crystal; symmetry; system; theory; remark; result
Ir5Co; P-62m; (10-10) surface, 12.1 Å film; PBEsol+DMFT; not the ground state; "highest long-lived on-site d-electron moment in the paramagnetic (PM) phase 0.593 μB; largest instantaneous d-shell magnetic moment 1.589 μB; QP mass enhancement 1.236"
trigonal MnFe2Co2; P3m1; Ga atom occupying a Fe lattice site (next to 9 Fe and 3 Mn), doped with 25% gallium; PBEsol+DMFT; -; "highest long-lived on-site d-electron moment in the paramagnetic (PM) phase 3.091 μB; largest instantaneous d-shell magnetic moment 3.390 μB"
MnFe2Pt; I4/mmm; -; PBEsol+DMFT; not the ground state; "highest long-lived on-site d-electron moment in the paramagnetic (PM) phase 3.278 μB; largest instantaneous d-shell magnetic moment 3.509 μB"
orthorhombic Sr2Rh4NiSb3; C222; Pt atom occupying a Rh lattice site (site 2 of 3), 1 in every 12 substituted; PBEsol+DMFT; -; "highest long-lived on-site d-electron moment in the paramagnetic (PM) phase 0.468 μB; largest instantaneous d-shell magnetic moment 1.154 μB"
MnFe2Al3; -; (101)-oriented film, roughly 8 Å in thickness, a {310} face of the cubic parent, outermost aluminum substituted with gallium; PBEsol+DMFT; -; "highest long-lived on-site d-electron moment in the paramagnetic (PM) phase 2.905 μB; largest instantaneous d-shell magnetic moment 3.205 μB"
cubic RhPdNiAl; F-43m; (110) face, 4.2 Å thick; PBEsol+DMFT; -; "highest long-lived on-site d-electron moment in the paramagnetic (PM) phase 0.778 μB; largest instantaneous d-shell magnetic moment 1.130 μB; QP mass enhancement 3.237"
L12 FePd3; Pm-3m; Zr atom occupying a Fe lattice site, 1 in every 8 substituted; PBEsol+DMFT; -; "highest long-lived on-site d-electron moment in the paramagnetic (PM) phase 3.016 μB; largest instantaneous d-shell magnetic moment 3.129 μB"
MnIr4Ga3; I4/mmm; -; PBEsol+DMFT; -; "highest long-lived on-site d-electron moment in the paramagnetic (PM) phase 3.824 μB; largest instantaneous d-shell magnetic moment 3.944 μB"
orthorhombic perovskite NaFeF3; -; (100) face, 5.7 Å thick; PBEsol+DMFT; -; "highest long-lived on-site d-electron moment in the paramagnetic (PM) phase 3.912 μB; largest instantaneous d-shell magnetic moment 3.923 μB"
trigonal TaWCo4; P-3m1; -; PBEsol+DMFT; -; "highest long-lived on-site d-electron moment in the paramagnetic (PM) phase 0.297 μB; largest instantaneous d-shell magnetic moment 1.494 μB; QP mass enhancement 1.352"
rhombohedral Nb3VTe8; R-3m; -; PBEsol+DMFT; not the ground state; "highest long-lived on-site d-electron moment in the paramagnetic (PM) phase 1.980 μB; largest instantaneous d-shell magnetic moment 2.550 μB"
AuInCr4S8; F-43m; neutral Cr interstitial, 28-atom cell; PBEsol+DMFT; -; "highest long-lived on-site d-electron moment in the paramagnetic (PM) phase 4.270 μB; largest instantaneous d-shell magnetic moment 4.358 μB"
Zn2AlTe4; P-42m; Ni substituting for Zn, 1 in 8; PBEsol+DMFT; -; "highest long-lived on-site d-electron moment in the paramagnetic (PM) phase 0.254 μB; largest instantaneous d-shell magnetic moment 1.030 μB"
orthorhombic LaPdGe2; Cmcm; -; PBEsol+DMFT; -; "highest long-lived on-site d-electron moment in the paramagnetic (PM) phase 0.011 μB; largest instantaneous d-shell magnetic moment 0.782 μB; QP mass enhancement 1.008"
tetragonal RuGa; P4/mmm; (001) biaxial strain, ε∥ = -1.5%; PBEsol+DMFT; -; "highest long-lived on-site d-electron moment in the paramagnetic (PM) phase 0.157 μB; largest instantaneous d-shell magnetic moment 1.460 μB"
trigonal Hf4VS9Te; P3m1; neutral Hf vacancy (site 3 of 4), calculated in a cell of 45 atoms; PBEsol+DMFT; -; "highest long-lived on-site d-electron moment in the paramagnetic (PM) phase 1.335 μB; largest instantaneous d-shell magnetic moment 2.170 μB"
2H delafossite CuAlO2; -; Rh atom occupying a Cu lattice site, doped with 25% rhodium; PBEsol+DMFT; -; "highest long-lived on-site d-electron moment in the paramagnetic (PM) phase 0.076 μB; largest instantaneous d-shell magnetic moment 1.158 μB"
tetragonal ScHfCoZn; P4mm; (110) face, 6.7 Å thick; PBEsol+DMFT; -; "highest long-lived on-site d-electron moment in the paramagnetic (PM) phase 0.294 μB; largest instantaneous d-shell magnetic moment 1.500 μB; QP mass enhancement 1.128"
cubic Ca4Rh3H12; Im-3m; -; PBEsol+DMFT; -; "highest long-lived on-site d-electron moment in the paramagnetic (PM) phase 0.029 μB; largest instantaneous d-shell magnetic moment 1.036 μB"
monoclinic Co2PtNi2; C2/m; (001) face, 8.1 Å thick; PBEsol+DMFT; -; "highest long-lived on-site d-electron moment in the paramagnetic (PM) phase 1.854 μB; largest instantaneous d-shell magnetic moment 1.971 μB"
cubic CuBC4N4; P-43m; -; PBEsol+DMFT; -; "highest long-lived on-site d-electron moment in the paramagnetic (PM) phase 0.003 μB; largest instantaneous d-shell magnetic moment 0.350 μB"
tetragonal Pt8Ni; I4/mmm; (001) face, 5.8 Å thick; PBEsol+DMFT; -; "highest long-lived on-site d-electron moment in the paramagnetic (PM) phase 0.590 μB; largest instantaneous d-shell magnetic moment 1.071 μB; QP mass enhancement 1.227"
orthorhombic Ni2AuZn; Pmmn; (100) face, 6.4 Å thick; PBEsol+DMFT; -; "highest long-lived on-site d-electron moment in the paramagnetic (PM) phase 0.384 μB; largest instantaneous d-shell magnetic moment 0.989 μB; QP mass enhancement 2.253"
hexagonal FeCo6P4; P-6m2; -; PBEsol+DMFT; not the ground state; "highest long-lived on-site d-electron moment in the paramagnetic (PM) phase 2.352 μB; largest instantaneous d-shell magnetic moment 2.589 μB"